Calculated properties

With transition-state theory on PBE0-D3(BJ) on r2SCAN+rVV10 geometries, we obtain for one Xe atom in non-crystalline SiOCN with 11 atom % H (represented by Si40O40N18C10H14) (remark: not checked against measurements; the glass is a bond-switching model; uncertain by an order of magnitude or more; a real film may be far more permeable) a log₁₀[P/(mol m⁻¹ s⁻¹ Pa⁻¹)] for the dilute gas at 200 °C, 5-cell median of -37.5 and a log₁₀[P/(mol m⁻¹ s⁻¹ Pa⁻¹)] for the dilute gas at 400 °C, 5-cell median of -30.7.
Calculations on one H2 molecule in amorphous Ta2O5 (at one cell's bottleneck, in a ring of 5 Ta and 5 O atoms, centred 1.48 Å from the nearest atom of the undisturbed glass, closest contact H to O 2.12 Å) with transition-state theory on r2SCAN+rVV10 (remark: not checked against measurements; a learned potential made the glass; uncertain by an order of magnitude or more; a real film may be far more permeable) yield a log10 permeability coefficient (mol m⁻¹ s⁻¹ Pa⁻¹) for that cell at 25 °C, dilute gas of -32.3, a log10 permeability coefficient (mol m⁻¹ s⁻¹ Pa⁻¹) for that cell at 200 °C, dilute gas of -25.2 and a log10 permeability coefficient (mol m⁻¹ s⁻¹ Pa⁻¹) for that cell at 400 °C, dilute gas of -21.6.
Calculations on one HF molecule in organosilicate glass (SiCOH) with one methyl group to three Si (modelled as Si30C10O55H30) (at one cell's bottleneck, centred 1.54 Å from the nearest atom of the undisturbed glass, closest contact H to O 2.21 Å) with transition-state theory on r2SCAN+rVV10 (remark: not checked against measurements; the glass is a bond-switching model; uncertain by an order of magnitude or more; a real film may be far more permeable) yield a log10 permeability coefficient (mol m⁻¹ s⁻¹ Pa⁻¹) for that cell at 200 °C, dilute gas of -13.9 and a log10 permeability coefficient (mol m⁻¹ s⁻¹ Pa⁻¹) for that cell at 400 °C, dilute gas of -13.9.
With transition-state theory on r2SCAN+rVV10, we obtain for one NH3 molecule in bridged organosilica glass (SiCOH) with 25% CH2 and 75% O bridges (simulated as Si32C16O48H32) (at the bottleneck of a single glass model, ring made of 8 Si, 3 C and 5 O, centered 2.3 Å from the nearest atom of the undeformed glass, closest gas–glass pair H–H at 1.88 Å) (remark: not checked against measurements; the glass is a bond-switching model; uncertain by an order of magnitude or more; a real film may be far more permeable) a log10 permeability coefficient (mol m⁻¹ s⁻¹ Pa⁻¹) for that cell at 200 °C, dilute gas of -17.3 and a log10 permeability coefficient (mol m⁻¹ s⁻¹ Pa⁻¹) for that cell at 400 °C, dilute gas of -16.5.
With transition-state theory on PBE0-D3(BJ) on r2SCAN+rVV10 geometries, we obtain for one H2O molecule in amorphous HfAl2O5 network (remark: not checked against measurements; a learned potential made the glass; may hold only below about 10^-1 Pa; for the intact gas, which may also react with the glass; may be too low, as a cell with no path isn't counted; uncertain by an order of magnitude or more; a real film may be far more permeable; in some cells the gas reacts beyond the saddle) a log₁₀[P/(mol m⁻¹ s⁻¹ Pa⁻¹)] for the dilute gas at 25 °C, 2-cell median of -46.0.
With transition-state theory on r2SCAN+rVV10, we obtain for one HCl molecule in amorphous Si40C44H60 (SiC:H, [H] = 42 at.%) (bottleneck of one cell, d(center–nearest atom) = 1.48 Å in the unperturbed host, guest–host d_min = 0.96 Å for H···H) (remark: not checked against measurements; the glass is a bond-switching model; for the intact gas, which may also react with the glass; the gas reacts beyond the saddle; uncertain by an order of magnitude or more; a real film may be far more permeable) a log10 permeability coefficient (mol m⁻¹ s⁻¹ Pa⁻¹) for that cell at 25 °C, dilute gas of -57.0, a log10 permeability coefficient (mol m⁻¹ s⁻¹ Pa⁻¹) for that cell at 200 °C, dilute gas of -41.8 and a log10 permeability coefficient (mol m⁻¹ s⁻¹ Pa⁻¹) for that cell at 400 °C, dilute gas of -34.1.
Calculations on one Ne atom in amorphous TiO2 network (passing through a ring of 5 Ti and 5 O at one periodic cell's bottleneck, centred 1.79 Å from the nearest atom of the undisturbed structure, closest contact 2.18 Å between Ne of the gas and O of the glass) with transition-state theory on r2SCAN+rVV10 (remark: not checked against measurements; a learned potential made the glass; uncertain by an order of magnitude or more; a real film may be far more permeable) yield a log10 permeability coefficient (mol m⁻¹ s⁻¹ Pa⁻¹) for that cell at 25 °C, dilute gas of -47.2, a log10 permeability coefficient (mol m⁻¹ s⁻¹ Pa⁻¹) for that cell at 200 °C, dilute gas of -35.0 and a log10 permeability coefficient (mol m⁻¹ s⁻¹ Pa⁻¹) for that cell at 400 °C, dilute gas of -28.8.
Calculations on one He atom in a-SiCN:H (21 at.% H, Si46N32C26H28) (one cell's bottleneck, 6 Si/4 C/2 N ring, center 1.35 Å from nearest pristine-glass atom, min. contact 1.80 Å (He–H)) with transition-state theory on r2SCAN+rVV10 (remark: not checked against measurements; the glass is a bond-switching model; uncertain by an order of magnitude or more; a real film may be far more permeable) yield a log10 permeability coefficient (mol m⁻¹ s⁻¹ Pa⁻¹) for that cell at 25 °C, dilute gas of -35.8, a log10 permeability coefficient (mol m⁻¹ s⁻¹ Pa⁻¹) for that cell at 200 °C, dilute gas of -27.6 and a log10 permeability coefficient (mol m⁻¹ s⁻¹ Pa⁻¹) for that cell at 400 °C, dilute gas of -23.4.
With transition-state theory on r2SCAN+rVV10, we obtain for one Cl2 molecule in organosilicate glass (SiCOH) with two methyl groups to three Si (modelled as Si27C18O45H54) (at one cell's bottleneck, centred 1.96 Å from the nearest atom of the undisturbed glass, closest contact Cl to H 2.62 Å) (remark: not checked against measurements; the glass is a bond-switching model; may hold only below about 10^5 Pa; for the intact gas, which may also react with the glass; a lower path may be missing; uncertain by an order of magnitude or more; a real film may be far more permeable) a log10 permeability coefficient (mol m⁻¹ s⁻¹ Pa⁻¹) for that cell at 25 °C, dilute gas of -18.0.
With transition-state theory on PBE0-D3(BJ) on r2SCAN+rVV10 geometries, we obtain for one HF molecule in amorphous Si4O5N2 network (remark: not checked against measurements; a learned potential made the glass; may hold only below about 10^3 Pa; for the intact gas, which may also react with the glass; uncertain by an order of magnitude or more; a real film may be far more permeable; in some cells the gas reacts beyond the saddle, or one of the path's saddles is unconfirmed, so the barrier may be too low, or the top is approximate, as no saddle converged) a log₁₀[P/(mol m⁻¹ s⁻¹ Pa⁻¹)] for the dilute gas at 25 °C, 5-cell median of -26.1.
Calculations on one HCl molecule in phosphosilicate glass (P/Si molar ratio 0.125, simulated as Si32P4O74) with transition-state theory on PBE0-D3(BJ) on r2SCAN+rVV10 geometries (remark: not checked against measurements; the glass is a bond-switching model; for the intact gas, which may also react with the glass; uncertain by an order of magnitude or more; a real film may be far more permeable; in some cells a lower path may be missing) yield a log₁₀[P/(mol m⁻¹ s⁻¹ Pa⁻¹)] for the dilute gas at 200 °C, 5-cell median of -27.6, a log₁₀[P/(mol m⁻¹ s⁻¹ Pa⁻¹)] for the dilute gas at 400 °C, 5-cell median of -23.8 and a log₁₀[P/(mol m⁻¹ s⁻¹ Pa⁻¹)] for the dilute gas at 900 °C, 5-cell median of -19.8.
With transition-state theory on r2SCAN on r2SCAN+rVV10 geometries, we obtain for one HCl molecule in low-density SiO2 glass (remark: not checked against measurements; the glass is a bond-switching model; may hold only below about 10^5 Pa; uncertain by an order of magnitude or more; a real film may be far more permeable; in some cells the top is approximate, as no saddle converged) a log₁₀[P/(mol m⁻¹ s⁻¹ Pa⁻¹)] for the dilute gas at 25 °C, 5-cell median of -18.4.